DFT results

| crystal | case | method | remark | high-frequency dielectric constant along a | bb component of the electronic dielectric tensor | high-frequency dielectric constant along c |
|---|---|---|---|---|---|---|
| 2 Sc_Mg + 1 V_Mg in 16-formula-unit rock-salt MgO | lowest arrangement found, stress-free, space group Fmm2, pseudocubic axes a ≤ b ≤ c | DFT (PBEsol) | the same calculation in PBEsol on the r2SCAN+rVV10 structure missed its lab check | 3.43 | 3.43 | 3.43 |
| TiO2 (anatase, 16 f.u.) with B on 1 of the Ti sites and F on 1 of the O sites | most stable configuration found, fully relaxed cell, P1 symmetry, ideal anatase axes with a ≤ b | DFT (PBEsol) | the same calculation in PBEsol on the r2SCAN+rVV10 structure missed its lab check | 6.41 | 6.21 | 5.99 |
| perovskite-type SrTiO3 in which barium replaces 4 of the strontium atoms in 8 formula units | one quasi-random cell, (111) film at 0% biaxial strain, space group Cc, pseudocubic axes a ≤ b ≤ c | PBEsol on r2SCAN+rVV10 geometries | this method missed its lab check; for one orientation of the dopants | 6.13 | 6.09 | 6.09 |
| rutile TiO2 codoped with 1 Er_Ti and 1 Ta_Ti per 16 f.u. | energetically most favorable arrangement found, stress-free monoclinic cell (Cm), referred to ideal rutile axes with a ≤ b | DFT-LDA | the same calculation in PBEsol on the r2SCAN+rVV10 structure missed its lab check; the rutile cell can't hold a distortion that may lower it | 7.06 | 7.06 | 8.31 |
| perovskite KNbO3 | (111) film at 0% biaxial strain, space group Cm, pseudocubic axes a ≤ b ≤ c | DFT (PBEsol) | the same calculation in PBEsol on the r2SCAN+rVV10 structure missed its lab check; functionals give different space groups | 5.63 | 5.54 | 5.54 |
| Ruddlesden–Popper (RP) compound Ca4Zr3O10 | (001) film at +2% biaxial strain, space group Pc, the ideal Ruddlesden-Popper cell's axes a ≤ b | PBEsol on r2SCAN+rVV10 geometries | this method missed its lab check; the Ruddlesden-Popper cell can't hold tilts that may lower it | 4.45 | 4.45 | 4.34 |
| Ruddlesden–Popper (RP) compound Ba4Ti3O10 | (001) film, in-plane biaxial strain of 0%, space group No. 42 (Fmm2), axes of the ideal parent RP cell, a ≤ b | DFT-LDA | the same calculation in PBEsol on the r2SCAN+rVV10 structure missed its lab check | 5.87 | 5.87 | 5.75 |